r²SCAN+rVV10 and r²SCAN predicts that CaLaAsS (R3m, no. 160) has an elastic constant (C11) of 116 GPa, an elastic constant (C12) of 34.9 GPa, an elastic constant (C13) of 40.1 GPa, an elastic constant (C33) of 95.3 GPa, an elastic constant (C44) of 45.6 GPa and an elastic constant (C14) of 9.0 GPa.

r²SCAN predicts that LaZnSbO (P4/nmm, no. 129) (at T = 300 K) has a frequency below which heat is carried in 100 nm grains (50%) of 64 cm-1 and a frequency below which heat is carried in 100 nm grains (90%) of 321 cm-1.

r²SCAN+rVV10 predicts that TeF<sub>4</sub> (tellurium tetrafluoride) (P2<sub>1</sub>2<sub>1</sub>2<sub>1</sub>, no. 19) has a mean phonon frequency (Te) of 183 cm-1 and a mean phonon frequency (F) of 298 cm-1.

r²SCAN gives Zn<sub>2</sub>PtO<sub>4</sub> (Imma, no. 74) a mean phonon frequency (Zn) of 181 cm-1, a mean phonon frequency (Pt) of 203 cm-1 and a mean phonon frequency (O) of 479 cm-1.

r²SCAN with spin–orbit coupling predicts that free carriers (electrons) in SnGe(PO<sub>4</sub>)<sub>2</sub> (C2/m, no. 12) has a Seebeck coefficient at 900 K (doping 1e+18 per cm³) of -741 μV/K, a Seebeck coefficient at 900 K (doping 1e+19 per cm³) of -543 μV/K, a Seebeck coefficient at 900 K (doping 1e+20 per cm³) of -350 μV/K and a Seebeck coefficient at 900 K (doping 1e+21 per cm³) of -174 μV/K.

r²SCAN+U predicts that 2H delafossite cuprous chromite has a rms displacement along one axis at 298 K (Cu) of 0.100 Å, a rms displacement along one axis at 298 K (Cr) of 0.059 Å and a rms displacement along one axis at 298 K (O) of 0.068 Å.

r²SCAN gives CrB-type niobium monoboride a nearest neighbours (B–B) of 1.88 Å and a nearest neighbours (Nb–B) of 2.41 Å.

r²SCAN predicts that Gd<sub>3</sub>NCl<sub>6</sub> (P-1, no. 2) (remark: without LO-TO splitting) has a highest zone-center phonon of 565 cm⁻¹.

r²SCAN gives MnGa<sub>2</sub>Se<sub>2</sub>S<sub>2</sub> (P1, no. 1) (at T = 600 K) a lattice thermal conductivity within one 100 nm grain (a) of 1.9 W/(m K), a lattice thermal conductivity within one 100 nm grain (b) of 2.0 W/(m K) and a lattice thermal conductivity within one 100 nm grain (c) of 2.8 W/(m K).

r²SCAN predicts that BaIrIn2 (Cmcm) (remark: without LO-TO splitting) has a highest zone-center phonon of 152 cm⁻¹.

HSE06 with spin–orbit coupling gives free carriers (electrons) in calcium carbonate-IIIb a Seebeck coefficient at 300 K (doping 1e+18 per cm³) of -654 μV/K, a Seebeck coefficient at 300 K (doping 1e+19 per cm³) of -456 μV/K, a Seebeck coefficient at 300 K (doping 1e+20 per cm³) of -261 μV/K and a Seebeck coefficient at 300 K (doping 1e+21 per cm³) of -90 μV/K.

HSE gives BaSrZn<sub>2</sub>O<sub>2</sub>Te<sub>2</sub> (P3m1, no. 156) an electronic permittivity of 5.22, a refractive index of 2.29, a birefringence of 0.284, a reflectance below the gap of 0.153 and an electronic polarisability of 27.6 Å³ per formula unit.

r²SCAN with spin–orbit coupling gives electrons in Sc6TeO12 (R-3) a highest power factor over relaxation time (300 K) of 7.5 ×10¹⁰ W/(m K² s), a highest power factor over relaxation time (600 K) of 13 ×10¹⁰ W/(m K² s) and a highest power factor over relaxation time (900 K) of 12 ×10¹⁰ W/(m K² s).

r²SCAN predicts that TiGeO<sub>4</sub> (Cmmm, no. 65) (at T = 300 K) has a median speed (heat carriers along the best direction) of 4.5 km/s and a median lifetime (heat carriers along the best direction) of 4.0 ps.

r²SCAN gives Ag<sub>3</sub>Mn<sub>3</sub>TiS<sub>8</sub> (R-3m, no. 166) a rms displacement at 298 K (S, c) of 0.130 Å and a rms displacement at 298 K (S, perpendicular to c) of 0.116 Å.

HSE06 with spin–orbit coupling predicts that holes in CaBi3O6 (R-3) has a Seebeck coefficient at 300 K (doping 1e+18 per cm³) of 8 μV/K, a Seebeck coefficient at 300 K (doping 1e+19 per cm³) of 8 μV/K, a Seebeck coefficient at 300 K (doping 1e+20 per cm³) of 8 μV/K and a Seebeck coefficient at 300 K (doping 1e+21 per cm³) of 4 μV/K.